AlScLa₂O₆ (P2₁/c), Ca atom occupying a Sc lattice site (CaSc), 1/4 substitution / PBEsol (remark: doubtful) / net spin moment of the cell 0.303 μB / largest spin moment on one atom 0.027 μB
wolframite-type magnesium tungstate (P2/c), Mo atom occupying a Mg lattice site (MoMg), 1/4 substitution / r2SCAN / net spin moment of the cell 4 μB
GaAl7P8 (P-42m), neutral P vacancy (next to 3 Al and 1 Ga), 64-atom cell / r2SCAN / net spin moment of the cell 1 μB / largest spin moment on one atom 0.195 μB
ordered Mg₀.₅Zn₀.₅O (Pmm2), neutral Zn vacancy (VZn) (site 1 of 3), 32-atom supercell / r2SCAN / net spin moment of the cell 2 μB / largest spin moment on one atom 0.407 μB
Cr₃KS₅ (C2/m), Cd atom occupying a Cr lattice site (CdCr) (site 1 of 4), 1/12 substitution / r2SCAN (remark: not the ground state) / net spin moment of the cell 32 μB / largest spin moment on one atom 2.975 μB
theta-alumina (C2/m), Cr atom occupying an Al lattice site (CrAl) (6-fold site), 1/12 substitution / r2SCAN+rVV10 / net spin moment of the cell 3 μB
Bi₂Ge₃O₉ (P6₃/m), Re atom occupying a Bi lattice site (ReBi), 1/4 substitution / TASK / net spin moment of the cell 2 μB / largest spin moment on one atom 1.905 μB
Cu₂AuPd₅ (I4/mmm), Ni atom occupying a Cu lattice site (NiCu), 1/8 substitution / r2SCAN (remark: doubtful) / net spin moment of the cell 2.105 μB
In4P3Sb (R3m), neutral Sb vacancy, 32-atom cell / PBEsol (remark: doubtful) / net spin moment of the cell 0.481 μB / largest spin moment on one atom 0.040 μB
Al₆P₃AsSb₂ (P3m1), Hg atom occupying an Al lattice site (HgAl) (site 4 of 6), 1/18 substitution / PBE0 (remark: doubtful) / net spin moment of the cell 0.000 μB / largest spin moment on one atom 0.000 μB
Zn₇S₄Se₃ (R3m), P atom occupying a S lattice site (PS) (site 1 of 4), 25% P doping / PBEsol (remark: doubtful) / net spin moment of the cell 0.088 μB / largest spin moment on one atom 0.043 μB
ilmenite lithium niobate, Ge atom occupying a Li lattice site (GeLi), 1/8 substitution / r2SCAN / net spin moment of the cell 1 μB / largest spin moment on one atom 0.085 μB
α-germanium nitride, Cu atom occupying a Ge lattice site (CuGe) (site 2 of 2), 1/12 substitution / LDA (remark: doubtful: the moment doesn't fit the electron count, so bands are partly filled on this k-mesh) / net spin moment of the cell 2.556 μB / largest spin moment on one atom 0.621 μB
Ca2AlBiO6 (P21/c), Mo substituting for Bi, 1 in 4 / LDA / net spin moment of the cell 1 μB / largest spin moment on one atom 0.243 μB
Rb2AsP2 (Fmmm), Sn substituting for As, 1 in 6 / r2SCAN (remark: doubtful: the moment doesn't fit the electron count, so bands are partly filled on this k-mesh) / net spin moment of the cell 0.704 μB / largest spin moment on one atom 0.098 μB
beta-yttrium disilicate (C2/m), Mo atom occupying a Si lattice site (MoSi), 1/6 substitution / r2SCAN / net spin moment of the cell 2 μB / largest spin moment on one atom 1.076 μB